We ran r²SCAN+SOC on Hf2Ta5NbC6 [Cm, monoclinic] (close pair) and found that its DOS near E_F (about ±0.4 eV) is 0.379 states/eV per atom. We ran WC on the (110) surface of CaLa [P4/nmm] (7.9 Å film) (remark: doubtful: it includes the strain energy of another functional's geometry) and found that its E_surf is 0.83 J/m².